{"formula": "SiC: 4H-SiC with 1 B and 1 N added, and 1 C removed, structure 94beb5", "xc": "PBEsol", "E − E_initial [eV]": -1.70}
{"formula": "Ca(OH)Cl", "sg": "P6₃mc, hexagonal", "xc": "r2SCAN+rVV10", "formation enthalpy [eV/atom]": -2.4}
{"formula": "MgAl₆SiC₄O₄", "sg": "P3m1, trigonal", "xc": "an optimally tuned hybrid", "calculated E_g [eV]": 3.4}
{"formula": "PbPt₂O₆", "sg": "P3̄1m, trigonal", "xc": "r2SCAN+rVV10", "net magnetic moment μ [Bohr magnetons per atom]": 0.0}